DFT results

In experiments on unstrained Mn2Co3Ge (λ1, MgZn2 type, P63/mmc), a = 4.803, c = 7.739 Å. When Mg2Cu3Si-type Mn2Co3Ge (under biaxial strain of -1% in the (11-20) plane) is calculated with r2SCAN, the a is 4.742 Å, the cell parameter along the c axis is 7.715 Å, the density ρ is 7.877 g cm⁻³, the mean nearest-neighbour distance is 2.450 Å, the min. Mn–1NN distance is 2.747 Å and the longest Mn bond length in the first coordination shell is 2.957 Å.
We ran SevenNet-l3i5 (machine-learned potential) on FeCoNi2 (Pmmm) (remark: without LO-TO splitting) and found that its maximum zone-center phonon frequency (no LO-TO splitting) is 285 cm⁻¹.